crystal	symmetry	case	theory	remark	γ_surf [J m⁻²]	observed
AlNb(010) slab	Cmmm	slab thickness = 6.4 Å	DFT (PBEsol)	-	1.96	-
AlInNSb(11-20) slab	P3m1	slab thickness = 5.8 Å	SevenNet-l3i5 (machine-learned potential)	-	0.32	-
Cl3GeRb(100) slab	P2_1/m	slab thickness = 10.9 Å	PBE+D3(BJ)	doubtful: it includes the strain energy of another functional's geometry	0.23	-
Pd	Fm-3m	(111) surface, 6.7 Å film	DFT (LDA)	doubtful: it includes the strain energy of another functional's geometry	1.94	Pd (fcc, Fm-3m): mean surface energy = 2.1 J/m²